Compound & Functional & Remark & Result \\
\hline
cubic KBr(100)/orthorhombic antiperovskite Ba3GeO(010) heterojunction & r2SCAN+rVV10 with HSE06 band edges & - & VBO (KBr relative to Ba3GeO) -4.59 eV; CBO (KBr relative to Ba3GeO) 0.347 eV \\
cubic Si(110)/rhombohedral Y6WO12(11-20) heterojunction & r2SCAN+rVV10 with HSE06 band edges & - & VBO (Si relative to Y6WO12) 1.93 eV; CBO (Si relative to Y6WO12) -1.37 eV \\
tetragonal LaOCl(001)/tetragonal PrOCl(001) heterojunction & r2SCAN+rVV10 with HSE06 band edges & 4f levels left out & VBO (LaOCl relative to PrOCl) -0.154 eV; CBO (LaOCl relative to PrOCl) -0.444 eV \\
P63mc BeO(10-10) on P-4m2 Si3Ge(210) [diamond structure (310)] & r2SCAN+rVV10 with HSE06 band edges & - & VBO (BeO relative to Si3Ge) -3.77 eV; CBO (BeO relative to Si3Ge) 5.00 eV \\
cubic Ar(110)/tetragonal CuGaS2(110) heterojunction & r2SCAN+rVV10 with HSE06 band edges & - & VBO (Ar relative to CuGaS2) -5.15 eV; CBO (Ar relative to CuGaS2) 3.08 eV \\
tetragonal SnO2(100)/monoclinic Nb2O5(100) heterojunction, fit 3 & r2SCAN+rVV10 with HSE06 band edges & - & VBO (SnO2 relative to Nb2O5) -0.475 eV; CBO (SnO2 relative to Nb2O5) -1.73 eV \\
monoclinic Al2O3(100)/orthorhombic AlInN2(100) [wurtzite (11-20)] heterojunction & r2SCAN+rVV10 with HSE06 band edges & - & VBO (Al2O3 relative to AlInN2) -2.17 eV; CBO (Al2O3 relative to AlInN2) 1.95 eV \\
monoclinic HfSe3(001)/antiperovskite Sr3BiN(110) heterojunction & r2SCAN+rVV10 with HSE06 band edges & - & VBO (HfSe3 relative to Sr3BiN) -0.827 eV; CBO (HfSe3 relative to Sr3BiN) -0.725 eV \\
rock-salt LiI(110)/monoclinic As2Te3(201) heterojunction & r2SCAN+rVV10 with HSE06 band edges & - & VBO (LiI relative to As2Te3) -1.39 eV; CBO (LiI relative to As2Te3) 2.91 eV \\
Fm-3m NaCl(100) on Cmcm La3TaO7(100) & r2SCAN+rVV10 with HSE06 band edges & - & VBO (NaCl relative to La3TaO7) -0.964 eV; CBO (NaCl relative to La3TaO7) 0.793 eV \\
hexagonal AlN(11-20)/HfO2(010) (Pbca) heterojunction & r2SCAN+rVV10 with HSE06 band edges & - & VBO (AlN relative to HfO2) 0.943 eV; CBO (AlN relative to HfO2) 0.578 eV \\
cubic NaCl(110)/hexagonal InN(11-20) heterojunction, fit 2 & r2SCAN+rVV10 with HSE06 band edges & - & VBO (NaCl relative to InN) -3.02 eV; CBO (NaCl relative to InN) 2.98 eV \\
zircon-type HfSiO4(100)/tetragonal PbTiO3(100) heterojunction & r2SCAN+rVV10 with HSE06 band edges & - & VBO (HfSiO4 relative to PbTiO3) -1.16 eV; CBO (HfSiO4 relative to PbTiO3) 3.27 eV \\
cubic BaZrO3(110)/cubic Ge(110) heterojunction, fit 2 & r2SCAN+rVV10 with HSE06 band edges & - & VBO (BaZrO3 relative to Ge) -3.80 eV; CBO (BaZrO3 relative to Ge) 0.211 eV \\
Fm-3m MgS(100) on Fm-3m NaF(100) & r2SCAN+rVV10 with HSE06 band edges & - & VBO (MgS relative to NaF) 3.96 eV; CBO (MgS relative to NaF) -1.04 eV \\
Fm-3m RbI(100) on I4/mmm Sr4As2O(001) & r2SCAN+rVV10 with HSE06 band edges & - & VBO (RbI relative to Sr4As2O) -2.59 eV; CBO (RbI relative to Sr4As2O) 0.265 eV \\
tetragonal MgF2(110)/monoclinic Lu2SiO5(10-1) heterojunction & r2SCAN+rVV10 with HSE06 band edges & - & VBO (MgF2 relative to Lu2SiO5) -2.26 eV; CBO (MgF2 relative to Lu2SiO5) 0.857 eV \\
fluorite CaF2(110)/orthorhombic La3TaO7(001) heterojunction, fit 2 & r2SCAN+rVV10 with HSE06 band edges & - & VBO (CaF2 relative to La3TaO7) -3.32 eV; CBO (CaF2 relative to La3TaO7) 1.24 eV \\
cubic BaTe(100)/monoclinic ScTaO4(010) heterojunction & r2SCAN+rVV10 with HSE06 band edges & - & VBO (BaTe relative to ScTaO4) 3.32 eV; CBO (BaTe relative to ScTaO4) -0.433 eV \\
hexagonal AgCoO2(0001)/hexagonal WS2(0001) heterojunction & r2SCAN+rVV10 with HSE06 band edges & - & VBO (AgCoO2 relative to WS2) -0.270 eV; CBO (AgCoO2 relative to WS2) 1.02 eV \\
orthorhombic SrZrO3(010)/cubic CsPbCl3(100) heterojunction & r2SCAN+rVV10 with HSE06 band edges & - & VBO (SrZrO3 relative to CsPbCl3) -2.60 eV; CBO (SrZrO3 relative to CsPbCl3) 1.15 eV \\
cubic SrF2(110)/tetragonal InGaAs2(100) [zincblende (110)] heterojunction, fit 3 & r2SCAN+rVV10 with HSE06 band edges & - & VBO (SrF2 relative to InGaAs2) -5.48 eV; CBO (SrF2 relative to InGaAs2) 3.03 eV \\
P-3m1 MgO2H2(0001) on F-43m ZnSe(110) & r2SCAN+rVV10 with HSE06 band edges & - & VBO (MgO2H2 relative to ZnSe) 0.494 eV; CBO (MgO2H2 relative to ZnSe) 4.70 eV \\
orthorhombic Ge2ON2(110)/TiO2(112) (I4_1/amd) heterojunction & r2SCAN+rVV10 with HSE06 band edges & - & VBO (Ge2ON2 relative to TiO2) 0.466 eV; CBO (Ge2ON2 relative to TiO2) 1.33 eV \\